| Crystal | Method | Remark | Result |
|---|---|---|---|
| one F atom on free-standing pristine monolayer h-BN | r2SCAN+rVV10 | bonds of the sheet break open; the atom probably desorbs more easily than it passes | zero-point correction to the barrier to pass through the sheet from where it lands 0.02 eV |
| one N atom on free-standing pristine monolayer 1H-WS2 | r2SCAN+rVV10 | bonds of the sheet break open; a trap on the path costs more to leave; the atom probably desorbs more easily than it passes | zero-point correction to the barrier to pass through the sheet from where it lands 0.02 eV |
| one Br atom on free-standing monolayer h-BN with a four-atom hole (one N and its three neighbours) whose 6 rim atoms are replaced by O | r2SCAN+rVV10 | the atom probably desorbs more easily than it passes | zero-point correction to the barrier to pass through the sheet from where it lands 0.01 eV |
| one Se atom on free-standing monolayer 1H-WS2 with one S vacancy in the upper face | r2SCAN+rVV10 | bonds of the sheet break open; the guest pulls one of the sheet's atoms from its place; the atom probably desorbs more easily than it passes | zero-point correction to the barrier to pass through the sheet from where it lands (from above) 0.00 eV |
| unsupported single-layer h-BN containing one B monovacancy (V_B) with a single Cl atom on it | r2SCAN+rVV10 | - | zero-point correction to the barrier to pass through the sheet from where it lands 0.01 eV |